Crystal, Symmetry, Theory, Result
Mg-Ni-Rh compound Mg₄NiRh₅, P4/mmm, r²SCAN, states at the Fermi level per eV per atom of its element (Ni 3d) 0.85; states at the Fermi level per eV per atom of its element (Rh 4d) 0.60
Ir₂GeSi, P2₁/c, r²SCAN, states at the Fermi level per eV per atom of its element (Ir 5d) 0.50; states at the Fermi level per eV per atom of its element (Ge 4s) 0.039; states at the Fermi level per eV per atom of its element (Ge 4p) 0.23; states at the Fermi level per eV per atom of its element (Si 3p) 0.18
V-W-Cr compound V₂W₃Cr, Cmmm, r²SCAN, states at the Fermi level per eV per atom of its element (V 3d) 0.47; states at the Fermi level per eV per atom of its element (W 5d) 0.28; states at the Fermi level per eV per atom of its element (Cr 3d) 0.37
La-Pd-Ga compound La₂Pd₂Ga₃, C2/m, r²SCAN, states at the Fermi level per eV per atom of its element (La 5d) 0.73; states at the Fermi level per eV per atom of its element (La 4f) 0.084; states at the Fermi level per eV per atom of its element (Pd 4d) 0.15; states at the Fermi level per eV per atom of its element (Ga 4s) 0.042; states at the Fermi level per eV per atom of its element (Ga 4p) 0.35